Calculated properties

## HfTi2C2N [P3m1]
MACE-MPA-0 (machine-learned potential) results
lowest optical phonon at the zone centre (negative if imaginary): 131.5 cm⁻¹

## CaCdGa3 [I-4m2]
AM05 results
density of states within about 0.2 eV of the Fermi level: 0.209 states/eV per atom

## CaCrMnP2 [I-4m2]
TM results
volume: 14.8 Å³/atom

## BaBeSbH [P3m1]
DFT-PBEsol results
formation energy: -0.66 eV/atom

## TiTaMnIr [F-43m]
MACE-MPA-0 (machine-learned potential) results
formation energy: -0.55 eV/atom

## antiperovskite Ca3NBi [Pm-3m], at 0.5 GPa
B3LYP results
theoretical band gap: 1.58 eV

## CdMg5S5Se [P3m1]
DFT-PBEsol results
lowest optical phonon at the zone centre (negative if imaginary): 33.11 cm⁻¹
mean electronic relative permittivity: 4.550
long-wavelength refractive index (mean over directions): 2.133
birefringence (extraordinary less ordinary index): -0.006

## RhTeS2 [C2/m], +2.4% biaxial strain in the (001) plane
PET-OMat-S (machine-learned potential) results
energy relative to the unstrained cell: 9.065 meV/atom
mean in-plane stress, positive in tension: 2.721 GPa

## InPSSe3 [P1]
DFT (r2SCAN) results
volume: 27.9 Å³/atom

## MnCr2Se4 [P-1]
PBEsol+SOC results
largest spin moment on one atom: 3.838 μB
largest orbital moment on one atom, in size: 0.020 μB

## ordered Hf0.5Zr0.5S2 [P2/m], -1.6% equibiaxial strain in (001)
PET-MAD-S 1.6+D3(BJ) (machine-learned potential) results
energy relative to the unstrained cell: 3.512 meV/atom
mean in-plane stress, positive in tension: -1.611 GPa

## ScZrCoZn [P4mm], under +3% shear between [001] and [100]
DFT (r2SCAN) results
density of states within about 0.2 eV of the Fermi level: 0.620 states/eV per atom
mean Fermi velocity: 3.042 10⁵ m/s
spin polarisation near the Fermi level: 1.07 %
largest spin moment on one atom: 1.478 μB
energy relative to the unstrained cell: 3.312 meV/atom
shear stress: 2.048 GPa

## In2BiSbSe4 [P2/m], +1.6% equibiaxial strain in (001), other strain components zero
DFT-PBEsol results
remark: doubtful
energy relative to the unstrained cell: 4.488 meV/atom

## Mg2ZnGa5 [Cmmm]
DFT-PBEsol results
density of states within about 0.2 eV of the Fermi level: 0.371 states/eV per atom

## δ-gallium(II) selenide, [1-100] axis strained uniaxially by -2%
PET-OMat-S+D3(BJ) (machine-learned potential) results
energy relative to the unstrained cell: 2.660 meV/atom
uniaxial stress, positive in tension: -1.798 GPa

## Ga4Al3NSb6 [R3m]
TASK results
density of states within about 0.4 eV of the Fermi level: 0.047 states/eV per atom

## Ba4SeSH4 [Cmmm]
WC results
remark: doubtful: it includes the strain energy of another functional's geometry
energy of mixing from Ba2SeH2 and Ba2SH2 in the I4/mmm structure: 3.796 meV/atom

## Hf2MnRh [P4/mmm], [110] axis strained uniaxially by +1.6%
SevenNet-l3i5 (machine-learned potential) results
lowest optical phonon at the zone centre (negative if imaginary): 24.83 cm⁻¹

## ordered Mg0.25Zn1.75Ge [P-43m]
DFT (r2SCAN) results
density of states within about 0.4 eV of the Fermi level: 0.174 states/eV per atom
highest zone-centre vibration of the computed cell: 279.1 cm⁻¹

## ordered In1.5Al0.5Se3 [R3], +0.75% equibiaxial strain in (0001)
SevenNet-0 (machine-learned potential) results
remark: without LO-TO splitting
highest zone-center phonon frequency: 238 cm-1

## CsAg2RhF6 [R-3], +1.6% uniaxial strain along [11-20]
DFT (r2SCAN) results
remark: without LO-TO splitting
highest zone-center phonon frequency: 515 cm-1

## MgScIrRh [F-43m]
DFT-PBEsol results
elastic constant C44: 82.75 GPa
Poisson's ratio (Hill average): 0.299
longitudinal speed of sound in a polycrystal: 5.085 km/s
transverse speed of sound in a polycrystal: 2.725 km/s
elastic Debye temperature: 364.0 K

## Mg2AsN3 [Cmc2_1]
HSE06+BSE results
refractive index at 589 nm with excitons: 2.226

## ordered KMg0.5Zn0.5AuSe2 [C222]
hybrid DFT (HSE06) results
theoretical band gap: 2.60 eV